Computed values

orthorhombic CdIn2GeP4 in Pmn21, No. 31 by HISS -> calculated HISS band gap 2.08 eV, calculated HISS minimum direct gap minus fundamental gap 0.00 eV
Tl2GeO3 in Cc by HISS -> calculated HISS band gap 3.55 eV, calculated HISS minimum direct gap minus fundamental gap 0.11 eV
tetragonal lanthanum zinc oxide La2ZnO4 in I4/mmm, No. 139 by HISS -> calculated HISS band gap 2.82 eV, calculated HISS minimum direct gap minus fundamental gap 0.65 eV
monoclinic mercury cadmium beryllium telluride Hg3Cd2Be5Te10 in C2, No. 5 by HISS -> calculated HISS band gap 2.46 eV, calculated HISS minimum direct gap minus fundamental gap 0.00 eV
rhombohedral beryllium selenide BeSe in R3m, No. 160 by HISS -> calculated HISS band gap 4.40 eV, calculated HISS minimum direct gap minus fundamental gap 1.16 eV; vs observed: BeSe (adamantine, F-43m): band gap 4.3 eV (300 K)
rhombohedral gallium aluminum oxide Ga7AlO12 in R-3, No. 148 by HISS -> calculated HISS band gap 6.19 eV
rhombohedral MgB16N16 in R3m, No. 160 by HISS -> calculated HISS band gap 2.93 eV, calculated HISS minimum direct gap minus fundamental gap 1.52 eV
monoclinic NaLiCdGeO4 in Pc, No. 7 by HISS -> calculated HISS band gap 4.89 eV, calculated HISS minimum direct gap minus fundamental gap 0.13 eV